Calculated properties

ordered AlP0.5As0.5 (R3m, No. 160) by WC => directionally averaged hole effective mass (harmonic mean) 0.274 m_0
ordered Sn0.25Ge0.75S0.25Se0.75 (Pm, No. 6) by DFT (PBEsol) => directionally averaged hole effective mass (harmonic mean) 0.300 m_0